[LAK on r²SCAN geometries] amorphous phase of In-Ga-Zn-O with 1:3:2 cation stoichiometry, Ga atom (bonded to 5 O; to 4 O without the defect; 2.54 Å from the defect) at interstitial H (charge +1; as a hydroxyl; nearest metals Ga at 2.5 Å, Zn at 2.7 Å, In at 2.8 Å, Ga at 3.4 Å and Ga at 3.4 Å) (remark: such values missed their lab check; a learned potential made the glass): C_Q(⁷¹Ga) = -5.4 MHz
[HSE06 on r²SCAN geometries] amorphous In-Ga mixed oxide with a molar In-to-Ga ratio of 1:1, O atom (bonded to 2 In and 1 Ga at 1.95 to 2.16 Å), sample 4, generated by quenching, no defect introduced (remark: such values missed their lab check; a learned potential made the glass): C_Q(¹⁷O) = 4.98 MHz
[LDA] antiparallel PtSe2 homobilayer switching from AbC AcB to AbC BaC stacking by interlayer sliding, εxx = εyy = -2%, atomic planes listed from the bottom, A/B/C for anions and a/b/c for cations (remark: not checked against measurements): energy per unit length of a shear soliton (FK model) = 0.976 eV/nm, tensile domain-wall energy per unit length in the FK model = 1.678 eV/nm, width of a tensile domain wall in the Frenkel–Kontorova model = 4.19 nm
[binary-encounter-Bethe (BEB) theory on Hartree-Fock orbitals with an ωB97M-V threshold] gaseous Mo(CO)2(NO), name: dicarbonyl(nitrosyl)molybdenum (remark: not checked against measurements; its ionization threshold is unsure; Hartree-Fock's electronic state may differ from DFT's): peak total electron-impact ionisation cross-section = 13.1 Å², electron energy at the peak of the ionisation cross section = 88 eV
[r²SCAN+rVV10] otherwise H-terminated Si(110), band of the Si-H stretch of SiH bonded to three Si (2 modes per cell) at the reacting site after the step Cl* + H* → HCl(g) (at two bonded surface atoms (Si-Cl and Si-H)), 1.3 nm² per periodic cell (remark: the product may have lower forms): intensity-weighted centroid of the harmonic frequencies = 2141 cm⁻¹, anharmonic wavenumber estimated from a Morse potential = 2060 cm⁻¹, harmonic wavenumber ν̃ of the deuterated analogue (D instead of H) = 1539 cm⁻¹
[r²SCAN] 3C-silver, vacancy-assisted diffusion of substitutional Ni on Ag sites, path: the lowest for long-range travel (remark: a rival form or path lies close; the same calculation in PBEsol missed its lab check): lowest principal value of the migration dipole tensor, P_saddle − ⟨P_ground⟩ with the ground state averaged over its orientations (positive when it dilates the lattice) = 1.4 eV, ΔP2 (ΔP1 ≤ ΔP2 ≤ ΔP3), principal values of the saddle-point elastic dipole minus the orientation-averaged ground-state dipole, positive = expansive = 2.6 eV, largest principal value of the saddle-point elastic dipole tensor relative to the orientationally averaged ground-state dipole tensor (positive for lattice expansion) = 6.3 eV
[RPBE] face-centered cubic gold, pair made of Ti at a substitutional site and the vacancy, in the most stable geometry along its diffusion pathway (remark: the same calculation in PBEsol missed its lab check): minimum principal component of the elastic dipole tensor (positive = expansive) = -7.4 eV, median of the three elastic dipole tensor eigenvalues (positive when the crystal tends to expand) = -7.0 eV, maximum eigenvalue of the elastic dipole tensor Pij (positive = expansive) = -7.0 eV
[LC-ωPBE-D3(BJ)/SMD//B3LYP-D4] Zr-O bond breaking by HF(aq) in ZrO2 modeled as a Zr(OH)2F-OZr(OH)3 cluster, 3 added explicit waters, c(etchant) = 1 mol/L, via initial addition of the new group to the metal (remark: this method missed its lab check; another path, with a much lower barrier, may be taken instead; the metal has fewer neighbors than in many solids, so may react far more easily than its film; the metal may hold too few waters; ωB97M-V's barriers on metals are below measured ones; forms with a further bridge, which can be much lower, were left out): activation free energy at 25 °C (largest rise from the reactants or any earlier minimum) = 36.1 kJ/mol, per-bond log10 TST rate (rate in s⁻¹) for 1 M etchant at T = 25 °C = 6.5